Simulation summary

Within transition-state theory on r2SCAN+rVV10, the reaction [C5H7O2]* + HfCl4 → Cl* + [C5H7O2]HfCl3 at a full inhibitor layer of acetylacetone (enol) (bound by Hacac + NH2* → C5H7O2* + NH3; 3.4 per nm²) on a-Si3N4 with an areal density of 4.3 per nm² for NH2 and 4.3 per nm² for NH (1.16 nm² cell, gas at 10 Pa) (remark: not checked against measurements; its edge-sharing tetrahedra may be unusually reactive; one patch of a glass that a learned potential made; the slab has a lower form; with estimated vibrations) is found to have a log10 of net reaction events per site per second at 150 °C, disregarding competing reactions of -25.6, a log10 of net reaction events per site per second at 250 °C, disregarding competing reactions of -18.8 and a log10 of net reaction events per site per second at 350 °C, disregarding competing reactions of -16.0. Within transition-state theory on HSE06-D3(BJ)//r2SCAN+rVV10, the reaction C4H12NSi* + H2 → C4H13NSi + H* at a full inhibitor layer of bis(dimethylamino)dimethylsilane (bound by SiMe2(NMe2)2 + H* → SiC4H12N* + C2H7N; 2.3 per nm²) on hydroxylated (-111) surface of monoclinic ZrO2, with 4.5 bridging OH groups per nm² (1.33 nm² cell, gas at 10 Pa) (remark: r2SCAN+rVV10 missed its lab check on layers' densities and losses; a higher saddle may lie on the way) is found to have a log10 of net reaction events per site per second at 150 °C, disregarding competing reactions of -18.5, a log10 of net reaction events per site per second at 250 °C, disregarding competing reactions of -14.4, a log10 of net reaction events per site per second at 350 °C, disregarding competing reactions of -11.7 and a log10 of net reaction events per site per second at 450 °C, disregarding competing reactions of -9.8. Within transition-state theory on HSE06-D3(BJ)//r2SCAN+rVV10, the reaction O-H* + HfI4 → O-HfI3* + HI at a full inhibitor layer of acetylacetone (enol) (bound by Hacac + OH* → C5H7O2* + H2O; 3.3 per nm²), less one molecule per cell, on amorphous HfO2 with 6.7 OH per nm² (1.19 nm² cell, gas at 10 Pa) (remark: not checked against measurements; an unconfirmed saddle; one patch of a glass that a learned potential made; the separated products may be too high; with estimated vibrations) is found to have a log10 of net reaction events per site per second at 150 °C, disregarding competing reactions of -2.8, a log10 of net reaction events per site per second at 250 °C, disregarding competing reactions of 0.2 and a log10 of net reaction events per site per second at 350 °C, disregarding competing reactions of 2.3. The reaction O-H* + Si2Cl6 → O-Si(SiCl3)Cl2* + HCl at a full inhibitor layer of (dimethylamino)trimethylsilane (bound by SiMe3(NMe2) + H* → SiC3H9* + C2H7N; 2.8 per nm²), less one molecule per cell, on a-SiO2 with an OH site density of 4.1 sites/nm² (1.45 nm² cell, gas at 10 Pa) was studied in transition-state theory on ωB97M-V//r2SCAN+rVV10 (remark: not checked against measurements; one patch of a glass that a learned potential made; the slab has a lower form; with estimated vibrations), where its log10 of net reaction events per site per second at 250 °C, disregarding competing reactions equals -7.9, its log10 of net reaction events per site per second at 400 °C, disregarding competing reactions equals -6.5 and its log10 of net reaction events per site per second at 550 °C, disregarding competing reactions equals -5.5.